Computed values

GGA-PBE run on Zn6B2C3O3 [Pmm2], at 12 GPa finished: cell length a = 2.979 angstrom, cell parameter along the b axis = 6.358 angstrom, unit-cell parameter c = 7.537 angstrom, mass per unit volume = 5.792 g/cc, mean distance to the closest neighbouring atom = 1.739 angstrom, minimum distance from C to its nearest neighbors = 1.419 angstrom
GGA-PBEsol run on ordered GaP0.4As0.6 [#8] finished: cell length a = 13.05 angstrom, cell parameter along the b axis = 3.939 angstrom, unit-cell parameter c = 9.647 angstrom, mass per unit volume = 4.887 g/cc, mean distance to the closest neighbouring atom = 2.392 angstrom, β angle of the conventional unit cell = 119.5 deg
rev-vdW-DF2 run on SnReTe4 [#187] finished: cell length a = 3.688 angstrom, unit-cell parameter c = 14.43 angstrom, mass per unit volume = 7.965 g/cc, mean distance to the closest neighbouring atom = 2.905 angstrom
GGA-PBEsol run on LiRhSc2 [#225] finished: cell length a = 6.482 angstrom, mass per unit volume = 4.872 g/cc, mean distance to the closest neighbouring atom = 2.807 angstrom